Computed values

Crystal  Symmetry  System  Theory  Remark  Result
AlSnSe3  P-31m  -  rVV10  without LO-TO splitting  ω_max(Γ) 284 cm^-1
PbCdBr₂I₂  C2/m, No. 12  shear strain of +2.25% between the [010] and [001] directions  LDA  without LO-TO splitting  ω_max(Γ) 142 cm^-1
nickel metasilicate  R3̄, No. 148  using the NiGeO₃ cell parameters  BLYP  -  magnetization M 0.40 μB per atom
BaRuCuGe2  I-4m2  -  HSE06  -  lowest optical phonon frequency at Γ (imaginary shown as negative) 87.45 cm^-1
CaHfGeO₅  C2/c, No. 15  -  HSE06+BSE  -  index of refraction at 589 nm (excitons included) 1.975
MoTa₂NbC₄  P4/mmm, No. 123  -  mBEEF  -  formation energy -0.37 eV/atom
SBr  Aea2, No. 41  at p = 4 GPa  r2SCAN+D3(BJ)  -  lowest optical phonon frequency at Γ (imaginary shown as negative) 47.70 cm^-1
Ti₂AuC  P6₃/mmc, No. 194  -  PET-OMAD-S (machine-learned potential)  -  atomic volume 13.5 A^3/atom